Al$_2$CGeMg (P3m1), at p = 4.5 GPa
functional: BLYP
density of states N(E) averaged over approximately E$_F$ ± 0.2 eV: 0.150 states/eV per atom